Calculated properties

| Formula | Case | Functional | Remark | Result |
|---|---|---|---|---|
| low-density a-InGaZnO$_{4}$ (5.24 g/cm³) with interstitial H | Fermi level at the conduction band edge, relative to ½H$_{2}$ | HSE06 | a learned potential made the glass; not checked against measurements; some of its traps are shallow in r2SCAN, and may ionise in a larger cell | standard deviation of the defect formation energy across sites (q = -1) 0.43 eV |
| amorphous SiO2 with 4.1 OH per nm² | O atom (in a molecule with no bond to the surface; bonded to H and P) of intact adsorbed BuPO3H2, coverage 0.69 per nm² | r²SCAN+rVV10 | one small patch, and a learned potential made the glass; the surface is metastable, as it has a lower form | d(O–H) 0.96 angstrom; d(O–P) 1.59 angstrom; vertical distance above the highest heavy atom of the adsorbate-free surface 1.7 angstrom |